Computed values

Task: estimate the r2SCAN meta-GGA result for a Ga atom (with a share of the trapped electrons; neighbours O at 1.89, 1.98, 2.03 and 2.04 Å; nearest metal Ga at 2.45 Å; 1.5 Å from the defect) at an O vacancy (charge 0; the missing O was bonded to 3 Ga; nearest metals Ga at 1.4 Å, Ga at 1.5 Å, Ga at 2.3 Å, Ga at 3.2 Å and Ga at 3.6 Å) in amorphous-phase Ga₂O₃ (remark: a learned potential made the glass).
Answer: sphere-projected s population difference for the same atom (defective minus defect-free) 0.07

Q: What does r2SCAN meta-GGA give for an In atom (with a share of the trapped electrons; neighbours O at 2.11, 2.21, 2.24 and 2.25 Å; nearest metal Zn at 2.58 Å; 1.52 Å from the defect) at an O vacancy (charge 0; the missing O was bonded to 1 In, 1 Ga and 1 Zn; nearest metals In at 1.5 Å, Zn at 1.7 Å, Ga at 2.7 Å, Zn at 2.9 Å and Zn at 3.5 Å) in InGaZnO₄ in a low-density amorphous state at 4.75 g/cm³ (remark: a learned potential made the glass; includes a lasting rearrangement of the glass)?
A: The sphere-projected s population difference for the same atom (defective minus defect-free) is 0.13.

Task: estimate the r2SCAN meta-GGA result for an In atom (with a share of the trapped electrons; neighbours O at 2.11, 2.11, 2.35 and 2.43 Å; nearest metal Ga at 2.74 Å; 2.82 Å from the defect) at interstitial H (charge -1; as a hydroxyl; nearest metals In at 2.5 Å, In at 2.7 Å, Zn at 2.7 Å, In at 2.8 Å and Ga at 3.0 Å) in amorphous multicomponent oxide with In, Ga and Zn cations in a mole ratio of 2:1:1 (remark: a learned potential made the glass; metals trap two of the electrons, and in HSE06 such forms are almost never as stable as charge +1; includes a lasting rearrangement of the glass).
Answer: sphere-projected s population difference for the same atom (defective minus defect-free) 0.12

Q: What does r2SCAN meta-GGA give for a Ga atom (with a share of the trapped electrons; neighbours O at 1.84, 1.93 and 1.95 Å; nearest metal Zn at 2.34 Å; 1.53 Å from the defect) at an O vacancy (charge 0; the missing O was bonded to 1 Ga and 2 Zn; nearest metals Ga at 1.5 Å, Zn at 1.6 Å, Zn at 2.6 Å, Ga at 2.9 Å and Zn at 3.7 Å) in amorphous In-Ga-Zn oxide (In:Ga:Zn = 1:3:6) (remark: a learned potential made the glass; includes a lasting rearrangement of the glass)?
A: The sphere-projected s population difference for the same atom (defective minus defect-free) is 0.13.